formula	theory	remark	reaction threshold energy from thermochemistry at 0 K [eV]
gas-phase dissociative electron attachment e⁻ + SiMe(NCO) → Si(NCO)⁻ + CH3	ωB97M-V//ωB97X-D3(BJ)	not checked against measurements	2.03
the gas-phase dissociative electron attachment e⁻ + Hf(MeCp)Me(OMe) → HfMe(OMe) + MeCp⁻	ωB97M-V//ωB97X-D3(BJ)	not checked against measurements	2.76